compound, symmetry, functional, excess of the least direct gap over the band gap by DD-r2SCANH [eV]
alpha-NaFeO2-type SrHfN2, #166, DD-r²SCANH with spin-orbit coupling, 0.62
caesium hexafluoroaluminate, #148, DD-r²SCANH with spin-orbit coupling, 0.10
Ba3MgTi2O8, #164, DD-r²SCANH with spin-orbit coupling, 0.00
LaScOSe2, #11, DD-r²SCANH with spin-orbit coupling, 0.00
ordered LiAlSe0.5S1.5, #7, DD-r²SCANH with spin-orbit coupling, 0.04
K2NiSe2, #71, DD-r²SCANH with spin-orbit coupling, 0.57
Na2Be2O3, #199, DD-r²SCANH, 0.09
CuAlO2, I-4m2, DD-r²SCANH with spin-orbit coupling, 1.39
LuAlWO6, #149, DD-r²SCANH with spin-orbit coupling, 0.14
Ba2GeP4, #122, DD-r²SCANH with spin-orbit coupling, 0.41
Ge2SiO6, #5, DD-r²SCANH with spin-orbit coupling, 0.09
rubidium tetrafluoroaluminate, #127, DD-r²SCANH with spin-orbit coupling, 0.17
lanthanum orthotantalate, #36, DD-r²SCANH with spin-orbit coupling, 0.12
K2Li4Te3, #62, DD-r²SCANH with spin-orbit coupling, 0.00
CaBe2N2, #140, DD-r²SCANH, 0.11
La4N2S3, #58, DD-r²SCANH with spin-orbit coupling, 0.59
lithium perchlorate, #216, DD-r²SCANH, 0.00
Ra2SrMoO6, #148, DD-r²SCANH with spin-orbit coupling, 0.00
K2NiBr6, #128, DD-r²SCANH with spin-orbit coupling, 0.08
LiF·2H2O, I-42d, DD-r²SCANH, 0.21
monazite-type anhydrous calcium sulfate, -, DD-r²SCANH, 0.10
TlCuThSe3, #63, DD-r²SCANH with spin-orbit coupling, 0.11
LiAlSi4O10, P2, DD-r²SCANH, 0.19
dirhodium trioxide, #60, DD-r²SCANH with spin-orbit coupling, 0.00